First-principles data

gaseous Si(SH)3, name: tris(sulfanyl)silicon / binary-encounter-Bethe (BEB) theory on Hartree-Fock orbitals with an ωB97M-V threshold (remark: not checked against measurements) / k_ion (Maxwellian electrons, k_BT = 2 eV) 7.2e-16 m³/s / k_ion (Maxwellian electrons, k_BT = 3 eV) 4.8e-15 m³/s / k_ion (Maxwellian electrons, k_BT = 5 eV) 2.7e-14 m³/s / k_ion (Maxwellian electrons, k_BT = 10 eV) 1.2e-13 m³/s
gaseous MoO2(OMe), name: methoxodioxomolybdenum / binary-encounter-Bethe (BEB) theory on Hartree-Fock orbitals with an ωB97M-V threshold (remark: not checked against measurements; Hartree-Fock's electronic state may differ from DFT's) / k_ion (Maxwellian electrons, k_BT = 2 eV) 1.5e-16 m³/s / k_ion (Maxwellian electrons, k_BT = 3 eV) 1.3e-15 m³/s / k_ion (Maxwellian electrons, k_BT = 5 eV) 9.7e-15 m³/s / k_ion (Maxwellian electrons, k_BT = 10 eV) 5.8e-14 m³/s
gaseous W(PF3)3, name: tris(trifluorophosphine)tungsten / binary-encounter-Bethe (BEB) theory on Hartree-Fock orbitals with an ωB97M-V threshold (remark: not checked against measurements; Hartree-Fock's electronic state may differ from DFT's) / k_ion (Maxwellian electrons, k_BT = 2 eV) 7.1e-16 m³/s / k_ion (Maxwellian electrons, k_BT = 3 eV) 4.3e-15 m³/s / k_ion (Maxwellian electrons, k_BT = 5 eV) 2.3e-14 m³/s / k_ion (Maxwellian electrons, k_BT = 10 eV) 1.2e-13 m³/s
gaseous Fe(NO), name: nitrosyliron / binary-encounter-Bethe (BEB) theory on Hartree-Fock orbitals with an ωB97M-V threshold (remark: not checked against measurements; its ionization threshold is unsure; Hartree-Fock's electronic state may differ from DFT's; a ground state's spin is unsure; spin-contaminated) / k_ion (Maxwellian electrons, k_BT = 2 eV) 6.8e-16 m³/s / k_ion (Maxwellian electrons, k_BT = 3 eV) 3.2e-15 m³/s / k_ion (Maxwellian electrons, k_BT = 5 eV) 1.4e-14 m³/s / k_ion (Maxwellian electrons, k_BT = 10 eV) 5.3e-14 m³/s
gaseous SiEt(OMe), name: ethyl(methoxo)silicon / binary-encounter-Bethe (BEB) theory on Hartree-Fock orbitals with an ωB97M-V threshold (remark: not checked against measurements) / k_ion (Maxwellian electrons, k_BT = 2 eV) 5.8e-16 m³/s / k_ion (Maxwellian electrons, k_BT = 3 eV) 3.6e-15 m³/s / k_ion (Maxwellian electrons, k_BT = 5 eV) 2e-14 m³/s / k_ion (Maxwellian electrons, k_BT = 10 eV) 9.5e-14 m³/s
gaseous IrH2Cl2, name: dichlorodihydridoiridium / binary-encounter-Bethe (BEB) theory on Hartree-Fock orbitals with an ωB97M-V threshold (remark: not checked against measurements; Hartree-Fock's electronic state may differ from DFT's) / k_ion (Maxwellian electrons, k_BT = 2 eV) 2e-16 m³/s / k_ion (Maxwellian electrons, k_BT = 3 eV) 1.9e-15 m³/s / k_ion (Maxwellian electrons, k_BT = 5 eV) 1.4e-14 m³/s / k_ion (Maxwellian electrons, k_BT = 10 eV) 8e-14 m³/s
gaseous SiMe3(CF3), name: trimethyl(trifluoromethyl)silane / binary-encounter-Bethe (BEB) theory on Hartree-Fock orbitals with an ωB97M-V threshold (remark: not checked against measurements) / k_ion (Maxwellian electrons, k_BT = 2 eV) 1.6e-16 m³/s / k_ion (Maxwellian electrons, k_BT = 3 eV) 1.7e-15 m³/s / k_ion (Maxwellian electrons, k_BT = 5 eV) 1.4e-14 m³/s / k_ion (Maxwellian electrons, k_BT = 10 eV) 8.5e-14 m³/s
gaseous Ni(CO)3(PMe3), name: tricarbonyl(trimethylphosphine)nickel / binary-encounter-Bethe (BEB) theory on Hartree-Fock orbitals with an ωB97M-V threshold (remark: not checked against measurements; its ionization threshold is unsure; Hartree-Fock's electronic state may differ from DFT's) / k_ion (Maxwellian electrons, k_BT = 2 eV) 4.8e-16 m³/s / k_ion (Maxwellian electrons, k_BT = 3 eV) 3.2e-15 m³/s / k_ion (Maxwellian electrons, k_BT = 5 eV) 2.1e-14 m³/s / k_ion (Maxwellian electrons, k_BT = 10 eV) 1.2e-13 m³/s